Simulation summary

Q: What does DFT (r2SCAN) give for rhombohedral sodium zinc bromide NaZnBr3 (R-3)?
A: The crystallographic density D_x is 4.13 g/cm^3, the energy relative to competing phases is 82 meV per atom and the cohesion energy is 2.58 eV per atom.

As measured, LiP (LiAs type, P21/c) has a density of 2.022 g/cm³ (single crystal, X-ray density, X-ray diffraction).
Task: estimate the r2SCAN+D4 result for trigonal lithium monophosphide (P3221).
Answer: crystallographic density D_x 1.97 g/cm^3 and energy relative to competing phases 142 meV per atom

Q: What does r2SCAN+rVV10 give for OsV2N6H6 (P63/mcm)?
A: The crystallographic density D_x is 5.62 g/cm^3, the energy relative to competing phases is 54 meV per atom and the cohesion energy is 4.61 eV per atom.

In the lab, GaSbO4 (rutile, P42/mnm) shows a density of 6.54 g/cm³.
Q: What does DFT (r2SCAN) give for tetragonal gallium antimonate (P-421m)?
A: The crystallographic density D_x is 6.57 g/cm^3, the energy relative to competing phases is -102 meV per atom and the cohesion energy is 4.59 eV per atom.

In experiments on YNbO4 (β-fergusonite, C2/c), the density is 5.57 g/cm³ (calculated from cell).
Q: What does r2SCAN+rVV10 give for monoclinic yttrium orthoniobate (P2/c)?
A: The crystallographic density D_x is 5.62 g/cm^3, the energy relative to competing phases is -115 meV per atom and the cohesion energy is 7.27 eV per atom.

Task: estimate the DFT (r2SCAN) result for cubic Re-Ir-Be compound ReIrBe2 (Fm-3m).
Answer: crystallographic density D_x 14.71 g/cm^3, energy relative to competing phases 384 meV per atom, cohesion energy 5.67 eV per atom and Fermi-level density of states 0.67 per eV per atom

Task: estimate the DFT (r2SCAN) result for trigonal BrCl3Zr5 (P3m1).
Answer: crystallographic density D_x 4.95 g/cm^3, energy relative to competing phases 29 meV per atom, cohesion energy 4.98 eV per atom and Fermi-level density of states 0.26 per eV per atom

When Y2W3O12 (Pbcn) is measured, the density is 4.4 g/cm³.
Task: estimate the r2SCAN+rVV10 result for orthorhombic Y2W3O12 (Pbcn).
Answer: crystallographic density D_x 4.38 g/cm^3 and cohesion energy 6.83 eV per atom

Task: estimate the DFT (r2SCAN) result for tetragonal zinc aluminum tin arsenide ZnAl2SnAs4 (I-4).
Answer: crystallographic density D_x 4.65 g/cm^3, energy relative to competing phases 5 meV per atom and cohesion energy 3.35 eV per atom

Q: What does DFT (r2SCAN) give for hexagonal lithium titanium aluminum boride LiTiAlB6 (P6mm)?
A: The crystallographic density D_x is 3.12 g/cm^3, the energy relative to competing phases is 68 meV per atom, the cohesion energy is 5.67 eV per atom and the Fermi-level density of states is 0.17 per eV per atom.

Task: estimate the DFT (r2SCAN) result for tetragonal CNNbZr (P4/mmm).
Answer: crystallographic density D_x 7.46 g/cm^3, energy relative to competing phases 22 meV per atom, cohesion energy 7.40 eV per atom and Fermi-level density of states 0.28 per eV per atom

Task: estimate the DFT (r2SCAN) result for ThNiSn (P63mc).
Answer: crystallographic density D_x 9.69 g/cm^3, energy relative to competing phases 35 meV per atom and cohesion energy 5.32 eV per atom

In the lab, Ba6Y2Al4O15 (monoclinic) shows a density of 5.292 g/cm³ (X-ray density).
Q: What does DFT (r2SCAN) give for monoclinic barium yttrium aluminum oxide Ba6Y2Al4O15 (P2/c)?
A: The crystallographic density D_x is 5.27 g/cm^3, the energy relative to competing phases is -16 meV per atom and the cohesion energy is 6.19 eV per atom.

Task: estimate the DFT (r2SCAN) result for Ti7Pd9Sb9 (P-4n2).
Answer: crystallographic density D_x 7.56 g/cm^3, energy relative to competing phases 8 meV per atom, cohesion energy 4.35 eV per atom and Fermi-level density of states 0.42 per eV per atom

Q: What does DFT (PBEsol) give for tetragonal Tl-In-Ga-Pb compound Tl2In2GaPb5 (P4/mmm)?
A: The crystallographic density D_x is 10.46 g/cm^3, the energy relative to competing phases is 21 meV per atom and the Fermi-level density of states is 0.50 per eV per atom.

Task: estimate the DFT (r2SCAN) result for Pb3Sb4O9 (R3).
Answer: crystallographic density D_x 6.83 g/cm^3, energy relative to competing phases 44 meV per atom and cohesion energy 4.08 eV per atom

Q: What does r2SCAN+rVV10 give for tetragonal Cd-Sn-Bi compound CdSnBi2 (P-4m2)?
A: The crystallographic density D_x is 8.88 g/cm^3, the cohesion energy is 2.39 eV per atom and the Fermi-level density of states is 0.257 per eV per atom.

Q: What does r2SCAN+rVV10 give for rhombohedral AsGaSZn (R3m)?
A: The crystallographic density D_x is 4.78 g/cm^3, the energy relative to competing phases is 41 meV per atom and the cohesion energy is 3.38 eV per atom.

Task: estimate the r2SCAN+U result for tetragonal copper palladium oxide Cu2Pd3O5 (P42/m).
Answer: crystallographic density D_x 7.41 g/cm^3 and energy relative to competing phases 14 meV per atom

When VF2 (P42/mnm) is measured, the density is 3.96 g/cm³ (293 K).
Q: What does r2SCAN+U give for orthorhombic vanadium difluoride (Pmn21)?
A: The crystallographic density D_x is 3.87 g/cm^3 and the energy relative to competing phases is 22 meV per atom.

Q: What does r2SCAN+rVV10 give for LaYZnGaGeAsO2 (R3m)?
A: The crystallographic density D_x is 6.09 g/cm^3 and the cohesion energy is 5.18 eV per atom.

Task: estimate the DFT (r2SCAN) result for Ni20Cd9 (P321).
Answer: crystallographic density D_x 8.94 g/cm^3, energy relative to competing phases 86 meV per atom, cohesion energy 3.47 eV per atom and Fermi-level density of states 0.89 per eV per atom

Task: estimate the r2SCAN+rVV10 result for tetragonal gallium aluminum antimonide GaAlSb2 (I-42d).
Answer: crystallographic density D_x 4.90 g/cm^3, energy relative to competing phases 3 meV per atom and cohesion energy 3.31 eV per atom

Task: estimate the DFT (r2SCAN) result for GaAlP2 (I-42d).
Answer: crystallographic density D_x 3.23 g/cm^3, energy relative to competing phases 4 meV per atom and cohesion energy 3.93 eV per atom

Task: estimate the hybrid DFT (HSE06) result for MoGeAs (Pnma).
Answer: crystallographic density D_x 8.53 g/cm^3 and energy relative to competing phases 195 meV per atom

Q: What does DFT (r2SCAN) give for orthorhombic molybdenum ruthenium boride MoRuB (Pmma)?
A: The crystallographic density D_x is 10.00 g/cm^3, the cohesion energy is 6.33 eV per atom and the Fermi-level density of states is 0.558 per eV per atom.

In the lab, CdSiP2 (chalcopyrite, I-42d) shows a density of 4 g/cm³.
Q: What does DFT (r2SCAN) give for cadmium silicon diphosphide chalcopyrite (without spin polarization)?
A: The crystallographic density D_x is 3.96 g/cm^3 and the cohesion energy is 3.42 eV per atom.

Task: estimate the DFT (PBEsol) result for PrAu3Tl2 (P63/mmc).
Answer: crystallographic density D_x 14.09 g/cm^3, energy relative to competing phases 80 meV per atom and Fermi-level density of states 0.32 per eV per atom

Task: estimate the r2SCAN+rVV10 result for orthorhombic SSc4Se3 (Cmmm).
Answer: crystallographic density D_x 4.77 g/cm^3, energy relative to competing phases 36 meV per atom, cohesion energy 5.41 eV per atom and Fermi-level density of states 0.49 per eV per atom

Experiment gives WCoB (Pnma) a density of 13.69 g/cm³.
Task: estimate the DFT (r2SCAN) result for orthorhombic tungsten cobalt boride WCoB (Pnma).
Answer: crystallographic density D_x 13.92 g/cm^3, energy relative to competing phases -16 meV per atom, cohesion energy 6.67 eV per atom and Fermi-level density of states 0.20 per eV per atom

Q: What does DFT (r2SCAN) give for trigonal hafnium molybdenum carbide Hf2MoC3 (P-3m1)?
A: The crystallographic density D_x is 11.60 g/cm^3, the cohesion energy is 7.58 eV per atom and the Fermi-level density of states is 0.212 per eV per atom.

Q: What does DFT (r2SCAN) give for monoclinic strontium metavanadate (C2/m)?
A: The crystallographic density D_x is 3.43 g/cm^3, the energy relative to competing phases is 18 meV per atom and the cohesion energy is 5.93 eV per atom.